We ran GGA-PBE on a (0 0 1)-oriented α-Fe surface (7.0 Å thick layer) and found that its average DOS within approximately ±0.2 eV of the Fermi level is 1.092 states/eV per atom, its spin polarisation of the electronic states near the Fermi level is -35.38 % and its highest spin moment of any atom is 3.071 μ_B.